Simulation summary

K3VO(CO3)(O2)2 [Cm]
functional: r2SCAN
max. EO coefficient rij: 5.70 pm/V
largest product of the cubed refractive index and the Pockels coefficient: 23.9 pm/V
largest electro-optic n³r normalised to the permittivity along the field: 2.92 pm/V

Al2TeSe2 [I41md]
functional: r2SCAN and r2SCAN+rVV10
max. EO coefficient rij: 0.79 pm/V
largest product of the cubed refractive index and the Pockels coefficient: 9.74 pm/V
largest electro-optic n³r normalised to the permittivity along the field: 1.38 pm/V

MgSe2Zn [I-42d]
functional: r2SCAN and r2SCAN+rVV10
max. EO coefficient rij: 1.58 pm/V
largest product of the cubed refractive index and the Pockels coefficient: 18.6 pm/V
largest electro-optic n³r normalised to the permittivity along the field: 2.37 pm/V

C6H15BrN3NaO3 [P31c]
functional: r2SCAN and r2SCAN+rVV10
max. EO coefficient rij: 0.38 pm/V
largest product of the cubed refractive index and the Pockels coefficient: 1.67 pm/V
largest electro-optic n³r normalised to the permittivity along the field: 0.41 pm/V